Simulation summary

Compound	Symmetry	Case	Theory	Remark	Result
monoclinic zirconium oxide	P2_1/c	H_i–Sc_Zr center	HSE06 hybrid DFT	-	E_bind (positive = bound) for Fermi energy at mid-gap 0.44 eV; E_bind (positive = bound) for Fermi energy at the conduction band edge -0.09 eV; E_bind (positive = bound) for neutral defects 4.87 eV
Bi4InTe7(0001)	P-3m1	outermost layer Te, subsurface Bi, Te and In	r2SCAN+rVV10	-	vacuum work function 4.78 eV
ordered In1.5Ga0.5O3	R-3	point defect Cl_O, on the 18f position with (x, y, z) = (0.02, 0.2, 0.4)	HSE06 hybrid DFT	-	(+/0) defect level above the top of the valence band 2.97 eV; (+/0) defect level below the bottom of the conduction band 0.02 eV
defect chalcopyrite zinc aluminum telluride	-	point defect Li_Zn, at the allowed chemical potentials that minimize its formation energy	r2SCAN+rVV10 with HSE06 band edges	-	formation energy (EF = Eg/2) -0.10 eV
CuAl2AsSe2(0 0 1)	I-4m2	outermost layer half a layer of Cu, subsurface Se	r2SCAN meta-GGA	-	scalar surface stress ½ Tr f (positive if tensile) -0.1 N/m
SiAsSe3(01-18)	R-3	outermost layer Se, subsurface Se, As (out of SiAs), Si (out of SiAs), Se, Se and Se, from the bulk band edges	r2SCAN+rVV10	-	VBM depth below vacuum 5.38 eV
α-quartz silicon dioxide	-	Li_i–Ga_Si center	r2SCAN meta-GGA	Ga_Si–Li_i(-2) can rearrange into a lower defect; the host may rearrange around Ga_Si–Li_i(-2); some electrons of Ga_Si–Li_i(-2) may be the host's own; Ga_Si–Li_i can rearrange into a lower defect	metastable (−/2−) defect level above the top of the valence band 5.81 eV
Ag3B5O9	P2_12_12_1	-	r2SCAN meta-GGA	-	minimum B–O interatomic distance 1.37 Å; minimum Ag–O interatomic distance 2.17 Å
La6SnBi	P4/mmm	(101) surface, ending in LaBi over 2 La	r2SCAN meta-GGA	-	vacuum work function 3.07 eV
Y-124 (Y124)	-	(1 1 0) slab, outermost layer CuO, subsurface O	r2SCAN meta-GGA	-	outward relaxation of surface Cu atoms relative to the slab center -0.10 Å; outward relaxation of surface O atoms relative to the slab center -0.15 Å
carlfriesite (CaTe3O8)	-	point defect V_Ca, at the allowed chemical potentials that minimize its formation energy	r2SCAN with HSE06 band edges	further charges may be stable	formation energy in the +2 charge state with the Fermi level at the valence band maximum 2.41 eV; formation energy in the 0 charge state with the Fermi level at the valence band maximum 4.55 eV; formation energy in the -2 charge state with the Fermi level at the valence band maximum 5.76 eV
Zn0.733Pd0.267S	F-43m	random solid solution	r2SCAN meta-GGA	-	avg. NN spacing (Zn–S) 2.33 Å; avg. NN spacing (Pd–S) 2.39 Å